aminated m-HfO2(001) (3.8 μ-NH2 and 3.8 μ-OH per nm²), MoCl5 adsorbed, 1.06 nm² supercell, gas pressure 10 Pa | transition-state theory on r²SCAN+rVV10 (remark: not checked against measurements; the adsorbed molecule has a nearly broken bond; the slab has a lower form) | log10(equilibrium coverage) of the molecularly adsorbed species at 250 °C, as a fraction of sites and with reactions neglected 0.0